Simulation summary

compound; case; method; remark; result
α-cristobalite SiO2(101) with 4.9 Q³ silanols/nm²; "C atom (bonded to 3 H and Al; C-Al 1.94 Å) of intact adsorbed AlMe2Cl, surface concentration Γ = 0.61 nm⁻²"; HSE06 ΔSCF on r2SCAN+rVV10 geometries; its lab check passed, but had no case like this; C 1s XPS peak position on a binding-energy scale zeroed at the adsorbate-free surface's vacuum level and calibrated with one measured line 288.80 eV
Ru(0001)-p(2×2)-O (θ = 1/4, hcp sites); "C atom (bonded to 2 H and 2 C; one of 4 alike) of intact adsorbed HexSH, surface concentration Γ = 0.99 nm⁻²"; PBEsol ΔSCF on r2SCAN+rVV10 geometries; "its lab check passed, but had no case like this; the hole is probably overscreened in this small cell"; BE(C 1s) relative to the Fermi edge with single-line experimental calibration 284.78 eV
bare m-HfO2(-111) surface; "C atom (bonded to 3 H and C; 2.3 Å above the adsorbate-free surface's top heavy atom) of intact adsorbed AlEt3, surface concentration Γ = 0.76 nm⁻²"; PBEsol ΔSCF on r2SCAN+rVV10 geometries; its lab check passed, but had no case like this; C 1s XPS peak position on a binding-energy scale zeroed at the adsorbate-free surface's vacuum level and calibrated with one measured line 289.31 eV